Formula  Symmetry  Case  Functional  Remark  n-type PF_max (averaged over directions, model fitted to full electron-phonon matrix elements) [μW/(cm K²)]
Al5C3N  P63/mmc  -  a model fitted to full electron-phonon transport (PBEsol, on bands fitted to HSE06's)  -  19
monoclinic LiNdO2  P21/c, No. 14  -  a model fitted to full electron-phonon transport (PBEsol, on bands fitted to HSE06's)  -  4.5
NaCd2InTe4  I-42m  -  a model fitted to full electron-phonon transport (PBEsol, on bands fitted to HSE06's, with spin-orbit coupling)  -  7.0
RbAgO2  Cmcm  -  a model fitted to full electron-phonon transport (PBEsol, on bands fitted to HSE06's)  -  3.3
LiBeP  P4/nmm  -  a model fitted to full electron-phonon transport (PBEsol, on bands fitted to HSE06's)  -  7.3
monoclinic Ba2O8Pb3  C2/m, No. 12  -  a model fitted to full electron-phonon transport (PBEsol, on bands fitted to HSE06's)  -  2.6
K3Ag3As2  R-3m  -  a model fitted to full electron-phonon transport (PBEsol, on bands fitted to HSE06's)  -  8.3
Bi2OS2  P4/nmm  -  a model fitted to full electron-phonon transport (PBEsol, on bands fitted to HSE06's, with spin-orbit coupling)  -  26
SnSe2  R-3m  -  a model fitted to full electron-phonon transport (PBEsol, on bands fitted to HSE06's)  -  11
trigonal GaO3Sn  P-31m, No. 162  -  a model fitted to full electron-phonon transport (PBEsol, on bands fitted to HSE06's)  -  3.5
Mg3CdO4  Cmmm  carriers: electrons  a model fitted to full electron-phonon transport (PBEsol, on bands fitted to HSE06's)  -  4.0
tetragonal As2Mg4PRb  P4/mmm, No. 123  -  a model fitted to full electron-phonon transport (PBEsol, on bands fitted to HSE06's)  -  6.3
CuGa3P2Se2  P-4m2  -  a model fitted to full electron-phonon transport (PBEsol, on bands fitted to HSE06's, with spin-orbit coupling)  not converged  16
orthorhombic BaCdS2  Pnma, No. 62  -  a model fitted to full electron-phonon transport (PBEsol, on bands fitted to HSE06's)  -  1.8
spinel cadmium indium sulfide  -  -  a model fitted to full electron-phonon transport (PBEsol, on bands fitted to HSE06's)  -  3.7
MgCdSe2  P-4m2  -  a model fitted to full electron-phonon transport (PBEsol, on bands fitted to HSE06's)  -  4.0
hexagonal CaP (calcium monophosphide)  P-62m, No. 189  -  a model fitted to full electron-phonon transport (PBEsol, on bands fitted to HSE06's)  -  5.6
orthorhombic ordered Mg0.5Zn0.5S  Pna21, No. 33  carriers: electrons  a model fitted to full electron-phonon transport (PBEsol, on bands fitted to HSE06's)  -  3.6
orthorhombic Ag2S3  Fdd2, No. 43  -  a model fitted to full electron-phonon transport (PBEsol, on bands fitted to HSE06's, with spin-orbit coupling)  -  5.7